Calculated properties

Within HSE06, GaIrTiSr (F-43m, no. 216) is found to have an electron effective mass of 0.87 electron masses.
Within HSE06+D3, Ga3Se2S (P3m1, no. 156) (-1.5% isotropic strain within the (0001) plane) is found to have an electron effective mass of 0.52 electron masses.
Within PBEsol, Cd3MnMg4S4Te4 (Cm, no. 8) (+4.5% [010] uniaxial strain) is found to have an electron effective mass of 0.18 electron masses.
Within LDA, CO2-III (Cmce, no. 64) is found to have an electron effective mass of 0.77 electron masses.